DFT results

single Co atom adsorbed at an A-type, square-microfaceted step of Ir(111) by transition-state theory on r²SCAN+rVV10 (remark: this method missed its lab check on barriers) => single-path hop rate of a step-attached adatom along the step foot at 25 °C 0.18 s⁻¹, single-path hop rate of a step-attached adatom along the step foot at 100 °C 98 s⁻¹, single-path hop rate of a step-attached adatom along the step foot at 250 °C 130000 s⁻¹, single-path hop rate of a step-attached adatom along the step foot at 400 °C 7.1e+06 s⁻¹